First-principles data

With PBEsol+D3, we obtain for ordered La2Si0.5Ge0.5Br2 (P2/m) a formation energy of -1.64 eV per atom.